Computed values

| Crystal | Space group | Functional | Remark | Energy relative to the composition-weighted average of CsLi₃Ta₄S₁₂ and CsLi₃Nb₄S₁₂ in their Im-3 forms [meV atom⁻¹] |
|---|---|---|---|---|
| CsLi₃TaNb₃S₁₂ | R-3, rhombohedral | DFT (r2SCAN) | doubtful: the cell and its end members may not have kept one structure | -0.295 |